Calculated properties

## mitrofanovite Pt$_3$Te$_4$, r2SCAN-relaxed structure
LAK results
remark: without dispersion, so weakly bound layers or chains may lie too far apart
⟨v$_F$⟩: 7.39 ×10⁵ m/s

## amorphous Al$_2$O$_3$ surface with 7.2 fluorine atoms per square nanometer, etch step *AlF2 + *O + HF(g) + H2O(g) → *AlF2-F + *O-H + H2O(g) (HF splitting its H-F bond over AlF2 and O, with H2O as the proton's relay), site with one Al initially bonded to two F (1.65, 1.72 Å) and two O (1.79, 1.82 Å), cell area 1.11 nm²
rev-vdW-DF2//r2SCAN+rVV10 results
remark: not checked against measurements; a better way to the gas may need less; one patch of a glass that a learned potential made; one site of one small amorphous model; other bonds change too; the surface is metastable, as it has a lower form
energy required to desorb the volatile reaction product: 0.97 eV